Simulation summary

crystal & symmetry & system & functional & remark & result & experimental value \\
\hline
Ba3Mn2RuO9 & R-3m & - & r2SCAN & - & net magnetization 0.00 μB/atom & - \\
In3ZnAg6 & P21/m, #11 & - & r2SCAN & - & atomic volume 18.6 Å^3/atom & - \\
BaSnO2 & P21/c & - & r²SCANh & - & calculated direct gap E_g^dir 2.32 eV & - \\
TaCsN2 (101) surface & I-42d, #122 & - & r2SCAN & may be polar & surface formation energy 1.36 J m⁻² & - \\
NbZrCF & R3m, #160 & - & r2SCAN & - & density 5.34 g/cc; cohesive energy E_c 6.59 eV atom⁻¹; total density of states (TDOS) at E_F 0.439 per eV per atom & - \\
Nb5S2 & I4/mmm & - & r²SCAN+rVV10 & - & bulk modulus B_0 111 GPa & - \\
CoV6Si & Pm-3, #200 & - & r2SCAN & - & net magnetization 0.00 μB/atom & - \\
TiZr15Si16 & Cm, #8 & - & r2SCAN & - & shear modulus G 98 GPa; E 242 GPa & - \\
SbBO3 (001) surface & C2/c, #15 & - & r²SCAN+rVV10 & - & ionization potential (semilocal DFT) 6.47 eV; electron affinity (semilocal DFT) 2.59 eV & - \\
chalcopyrite AlCuTe2 & - & start: HSE06 & GW (G0W0 from HSE06) & - & calculated energy gap 2.44 eV & band gap 2.06 eV (approximate) \\
Sn5Y3 & Fdd2, #43 & - & r2SCAN & - & shear modulus G 28 GPa; E 73 GPa & - \\
Zr5BaO11 & P21/c, #14 & - & r2SCAN & - & density 5.09 g/cc; energy above the convex hull of competing phases 85 meV/atom; cohesive energy E_c 7.25 eV atom⁻¹ & - \\
MgHgZn2Se4 & I-42m & (110) surface & HSE06, as a correction to r²SCAN+rVV10 & - & ionization energy I from DFT-HSE06 6.30 eV; E_vac − E_CBM (HSE06, most stable face) 4.22 eV & - \\
Cu13Ge2 (113) surface & P-1, #2 & - & the study of adsorption in HSE06+D4 (starting from r²SCAN's structures) & - & energy of adsorption of COOH from the D4-corrected HSE06 hybrid functional -0.56 eV; E_ads(COOH) − E_ads(HCOO) (HSE06+D4) 0.93 eV; energy of adsorption of HCOO from the D4-corrected HSE06 hybrid functional -1.49 eV & - \\
Pd2CaPH & Cmcm, #63 & - & r²SCAN+rVV10 & - & density 6.50 g/cc; energy above the convex hull of competing phases 2 meV/atom; cohesive energy E_c 4.20 eV atom⁻¹; total density of states (TDOS) at E_F 0.25 per eV per atom & - \\
NbTi5C3 & C2/m, #12 & - & r2SCAN & - & shear modulus G 51 GPa; E 138 GPa & - \\
Hg3Tl2S4 & C2/c, #15 & - & r²SCAN+rVV10 & - & shear modulus G 14 GPa; E 36 GPa & - \\
MoPa2 & I4/mmm, #139 & - & r2SCAN & - & calculated energy gap 0.00 eV & - \\
AlZr2C MAX phase & - & Ag_i & r2SCAN & - & E_b of one added Ag atom 0.54 eV; ΔV_rel(Ag_i) 9.1 Å³; change in total magnetization of the cell upon insertion of one Ag atom 0.00 μB & - \\
ZnTiHfN & Cmcm, #63 & - & r2SCAN & - & density 9.30 g/cc; energy above the convex hull of competing phases -13 meV/atom; cohesive energy E_c 5.51 eV atom⁻¹; total density of states (TDOS) at E_F 0.44 per eV per atom & - \\
AlGaFe3 (02-21) surface & R-3m, #166 & - & r2SCAN & perhaps lowered by a distortion & surface formation energy 1.75 J m⁻² & - \\
SrGa2(SeO3)4 & P-1 & no spin & HSE06 & - & calculated energy gap 5.81 eV & - \\
Ni5LaGe3 & Cmcm, #63 & - & PBEsol & - & atomic volume 14.6 Å^3/atom & - \\
Zr2N2Se & P63/mmc & - & HSE06 & - & net magnetization 0.00 μB/atom & - \\
COF2 & P-421m & - & HSE06 & - & calculated direct gap E_g^dir 8.81 eV & - \\
MgZn2O3 & Imm2 & - & r²SCANh & - & ΔH_f -2.06 eV atom⁻¹ & - \\
BiGeSe3 & P-31m & - & HSE06+D3 & - & ΔH_f -0.36 eV atom⁻¹ & - \\
Pd3KTe4 (001) surface & Fmm2, #42 & - & learned potential, on a structure that it relaxed and DFT didn't & - & machine-learning force field (MLFF) adsorption energy ΔE_ads of H at a geometry relaxed only with the MLFF 0.32 eV & - \\
TaNiB & Cmcm & (111) surface & BEEF-vdW, on RPBE's structures & - & adsorption energy ΔE_H calculated with the BEEF-vdW functional -0.62 eV; adsorption energy ΔE_ads of CO calculated with the BEEF-vdW functional -1.58 eV; BEEF-vdW adsorption energy of H relative to that of CO 0.96 eV & - \\
seligmannite (CuPbAsS3) & - & (110) surface & r²SCAN+rVV10 & - & surface formation energy 0.47 J m⁻² & - \\
Ag5IrSc6 (001) surface & Cmmm, #65 & - & r2SCAN & - & surface formation energy 1.31 J m⁻² & - \\
AlPd2MgLa & P4/nmm, #129 & - & r2SCAN & - & shear modulus G 19 GPa; E 54 GPa & - \\